compound, system, theory, remark, 0/-1 trap level above the valence band edge of amorphous Si3N4 [eV]
interstitial Si near the interface of SiO2 on Si3N4, "2.3 Å into the amorphous Si3N4 from interface 1, bonded to 2 N at charge +2, bonded to 1 N + 3 Si at charge -2", r2SCAN, one site in one model; includes a wider rearrangement of the stack; the same calculation in HSE06 missed its lab check, 2.29